bare TiN(100), reaction Mo(NtBu)2(NMe2)2 → Mo(NtBu)2(NMe2)* + NMe2* (Mo(NtBu)2(NMe2)2 = bis(tert-butylimido)bis(dimethylamido)molybdenum) at a full inhibitor layer of bis(dimethylamino)dimethylsilane (bound by SiMe2(NMe2)2 → SiC4H12N* + C2H6N*; 1.1 per nm²), 1.78 nm² cell, gas at 10 Pa
functional: transition-state theory on rev-vdW-DF2//r2SCAN+rVV10
remark: not checked against measurements; a product has no bond to the surface, and might desorb; with estimated vibrations
log10 of the backward rate constant (s⁻¹) at 250 °C: 5.2

clean (110) facet of W, reaction SiH2(NEt2)2 → SiH(NEt2)2* + H* (SiH2(NEt2)2 = bis(diethylamino)silane) at a full inhibitor layer of butanethiol (bound by BuSH → C4H9* + S* + ½ H2; 2.7 per nm²), less one molecule per cell,, A = 1.48 nm², P = 10 Pa
functional: transition-state theory on rev-vdW-DF2//r2SCAN+rVV10
remark: not checked against measurements; an unconfirmed saddle; with estimated vibrations
log10 of the backward rate constant (s⁻¹) at 250 °C: 13.0
log10 of the probability of reaction per gas-surface collision at 250 °C: 0.0